First-principles data

addition MoO₂Br₂(g) + SiH₄(g) → MoO(SiH₃)(OH)Br₂(g) | CCSD(T)//ωB97X-D3(BJ) (remark: not checked against measurements) | enthalpy of reaction at 298 K 45.9 kJ mol⁻¹
α-Al2O3 (space group R-3c), interstitial Al, charge -1 | r2SCAN meta-GGA (remark: such values missed their lab check) | initial-state ΔBE(O 1s) w.r.t. perfect crystal (one atom at r = 1.9 Å from defect center, 3rd highest value of 3 site types at this r) -1.13 eV | initial-state O 1s core-level binding energy shift relative to the pristine crystal for an atom 1.9 Å from the defect center (2nd highest value among 3 inequivalent site types at that distance) -1.03 eV | O 1s binding energy shift from the defect-free crystal in the initial-state approximation, for one atom 1.9 Å from the defect centre (highest value of 3 site types at this distance) -0.81 eV | initial-state O 1s ΔBE referenced to the defect-free host (1 atom, distance to defect center 2.7 Å, algebraic minimum over 2 nonequivalent sites at that distance) -1.07 eV | initial-state chemical shift of the oxygen 1s binding energy, referenced to the perfect lattice, for the atom with the higher value of 2 distinct kinds lying 2.7 Å from the centre of the defect -0.95 eV | initial-state O 1s core-level shift (CLS) in binding energy vs. pristine bulk, mean over 2 atoms 2.8 Å from the defect centre -0.79 eV
SiMeCl3 adsorbed on bare Mo(110), coverage 0.89 per nm², reacted: split into SiCH3 (on Mo) and 3 × Cl (on Mo), 3 Si-Cl bonds opened | vdW-DF2 (remark: the same calculation in r2SCAN+rVV10 missed its lab check; other products may be lower) | E_ads for reactive adsorption from the gas phase (negative if exothermic) -4.04 eV
hydrolysis of Si(OSiH₃)₃–OSiH₃ (a cluster mimicking SiO₂) at the Si–O bond promoted by H₃PO₄(aq), direct mechanism with no adduct intermediate, 3 additional explicit waters, etchant concentration 1 mol/L | PBE0-D3(BJ)/SMD//B3LYP-D4 (remark: this method missed its lab check) | effective activation Gibbs energy at 25 °C (maximum rise above the lowest preceding minimum, reactants included) 90.5 kJ mol⁻¹ | log10 of the Eyring rate constant per bond (s⁻¹) at 25 °C and 1 M etchant -3.1
the aqueous equilibrium [SiF4(H2O)2] + F⁻ ⇌ [SiF5(H2O)]⁻ + H2O | PBE0-D3(BJ)/SMD//B3LYP-D4 with no outer waters (remark: the same calculation in ωB97M-V/SMD missed its lab check; the method's mean absolute error on like measurements is 8.8 log units) | log K for binding at 25 °C 21.7
gaseous SnH3(OSiMe3), name: trihydrido(trimethylsiloxo)tin | PBE0-D3(BJ)//ωB97X-D3(BJ) (remark: not checked against measurements) | vertical IE 9.41 eV | adiabatic ionization potential 8.71 eV | electron affinity (adiabatic) 0.18 eV | vertical detachment energy of the anion 1.91 eV
decomposition of adsorbed SiH₂N(C(CH₃)(NCH₃))(CH₃) to adsorbed N,N'-dimethylacetamidinate and adsorbed SiH₂ over Si-terminated NiSi₂(111), Me-amd: N,N'-dimethylacetamidinate | RPBE//rev-vdW-DF2 (remark: not checked against measurements) | Δ_rE for separately adsorbed species -0.04 eV
Ru(EtCp)2 adsorbed on α-cristobalite SiO2(101) with 2.4 OSiMe3 and 2.4 OH per nm², undissociated, 0.61 molecules/nm² | r2SCAN+rVV10 (remark: not checked against measurements; one of several forms of this termination) | adsorption energy, defined as E(adsorbate/surface) − E(surface) − E(free adsorbate) -0.65 eV
gaseous SiH3(SMe), name: (methanethiolato)silane | ωB97M-V//ωB97X-D3(BJ) (remark: not checked against measurements; the ion is at best metastable) | adiabatic electron affinity EA_ad (anion fragments into a weakly bound complex) -0.11 eV | vertical detachment energy of the anion (weakly bound fragments) 3.25 eV
SiCl₃* on Si-terminated tetragonal MoSi₂(112) with F* preadsorbed at 16.9 nm⁻², surface cell area 1.24 nm² | optB88-vdW//rev-vdW-DF2 (remark: the same calculation in rev-vdW-DF2 missed its lab check on clean surfaces; the surface itself rearranges; the layer rearranges into a higher form than its reference, and a lower one may exist; may include a further rebuilding of the surface) | formation energy E_f with respect to gaseous HCl, SiH₄ and H₂ -1.87 eV
Zr substituting for Al at the Σ9 (221)[1-10] symmetric tilt grain boundary in CsCl-type NiAl, one Zr atom per 0.25 nm² of GB area, tension normal to the GB at 0 K, lateral lattice parameters fixed, 56-site bicrystal, minimum width 4.0 Å, GB spacing 14 Å | r2SCAN meta-GGA (remark: not checked against measurements; a lower structure of the boundary may exist) | last normal stress before it first gives way 19.5 GPa
AuGeSc (space group P6₃mc), r2SCAN-optimized geometry | r2SCAN with spin–orbit coupling (remark: its Fermi surface is small, so slight doping could change this greatly) | specific Sharvin conductance, (0001) plane 0.0448 ×10¹⁵ S/m² | specific Sharvin conductance, (101̄0) plane 0.0482 ×10¹⁵ S/m² | specific Sharvin conductance, (112̄0) plane 0.0475 ×10¹⁵ S/m² | specific Sharvin conductance, (101̄1) plane 0.0485 ×10¹⁵ S/m²